r2SCAN+U+rVV10 predicts that VMoCl₄ in #13 has a site magnetic moment (max.) of 2.65 Bohr magnetons, a saturation magnetic polarisation Js of 0.00 T and an energy change from FM to the most stable non-FM ordering of -46 meV per magnetic atom.
r2SCAN+U predicts that LiMn2F6 in P1 has a V/N of 12.1 Å³ per atom.
r2SCAN+U predicts that Na₂Mn₂As₂O₇(AsO₄) in #1 (remark: the magnetic order is undecided) has a site magnetic moment (max.) of 4.11 Bohr magnetons, a saturation magnetic polarisation Js of 0.43 T and an energy change from FM to the most stable non-FM ordering of 0.0 meV per magnetic atom.
r²SCAN gives GaAlAs2 in Pna21 a density ρ of 4.48 g/cc, an energy above the lowest-energy combination of other phases of 13 meV/atom and an E_coh of 3.57 eV atom⁻¹.
GGA-PBE gives YCoAl₂ in #63 a V/N of 17.8 Å³ per atom.
r²SCAN gives LiSrTeF in P4/nmm a calculated VBM–CBM gap of 3.13 eV.
r2SCAN+U gives NiTcF₆ in #148 a density ρ of 4.53 g/cc and an energy above the lowest-energy combination of other phases of -69 meV/atom.
r2SCANh predicts that Cu₂MgZrO₄ in #10 has a calculated lowest direct bandgap of 2.89 eV and a density ρ of 5.06 g/cc.
r²SCAN gives Te₃O₇ in #5 a density ρ of 5.28 g/cc, an energy above the lowest-energy combination of other phases of 73 meV/atom and an E_coh of 3.62 eV atom⁻¹.
GGA-PBE predicts that Ba2Lu2O4Te in Cmmm has a magnetization M of 0.00 Bohr magnetons per atom.
r²SCAN gives Ti₅O₈ in #12 a density ρ of 4.45 g/cc, an E_coh of 6.73 eV atom⁻¹ and a density of states at the Fermi energy of 0.324 per eV per atom.
r²SCAN predicts that W₂Co₃Be in #63 has a magnetization M of 0.94 Bohr magnetons per atom.